Relaxed structures from a DFT study of the recoil ejection of AsCl from the surface of initially bare GaAs(110), then modified (added Cl: 1.5 per nm²)

They can include metastable forms, forms that only their symmetry keeps from distorting, and reference structures, such as a clean host or a free molecule. Many lattices were held, and may come from another functional. Learned potentials proposed many of the starting structures, and made any amorphous part.

A slab (30 As, 2 Cl and 30 Ga atoms), relaxed in r2SCAN with the first 24 atoms held:
62
Lattice="11.9803 0 0 0 11.2952 0 0 0 24" pbc="T T F"
As 1.997 1.584 2
As 5.99 1.583 2.001
As 9.984 1.584 2
As 1.997 7.231 2
As 5.99 7.231 2
As 9.984 7.231 2
Ga 0 0.397 2.671
Ga 3.993 0.396 2.671
Ga 7.987 0.396 2.671
Ga 0 6.044 2.671
Ga 3.993 6.044 2.671
Ga 7.987 6.044 2.671
Ga 1.996 2.787 4.159
Ga 5.99 2.787 4.159
Ga 9.984 2.787 4.159
As 0 4.211 4.239
As 3.993 4.21 4.239
As 7.987 4.21 4.239
Ga 1.997 8.434 4.158
Ga 5.99 8.434 4.159
Ga 9.984 8.434 4.158
As 0 9.858 4.238
As 3.993 9.858 4.238
As 7.987 9.858 4.238
Ga 0.002 0.006 6.22
Ga 7.983 0.004 6.224
As 2.004 1.433 6.228
As 5.986 1.44 6.236
As 9.983 1.444 6.246
Ga 0.012 5.643 6.216
Ga 3.996 5.636 6.237
Ga 7.963 5.628 6.248
As 9.976 7.035 6.173
As 2 7.077 6.239
As 5.988 7.075 6.228
Ga 3.995 11.29 6.225
Ga 9.976 8.495 8.118
As 0.006 4.189 8.206
As 0.007 9.864 8.219
As 4.006 9.851 8.222
As 7.962 9.861 8.225
Ga 2.01 2.763 8.312
Ga 6.002 2.794 8.32
Ga 9.952 2.795 8.346
As 3.994 4.219 8.253
As 7.983 4.257 8.262
Ga 2.001 8.449 8.303
Ga 5.989 8.387 8.316
Ga 3.999 0.39 9.796
Ga 7.991 0.405 9.806
Ga 11.97 0.395 9.802
Ga 0.199 5.962 9.806
Ga 4.014 6.058 9.83
As 9.955 6.963 10.055
Ga 7.756 5.686 10.253
As 1.996 1.57 10.475
As 5.984 1.578 10.482
As 9.99 1.583 10.495
As 2.038 7.279 10.517
As 5.958 7.292 10.507
Cl 10.125 8.464 11.663
Cl 8.003 4.473 12.047
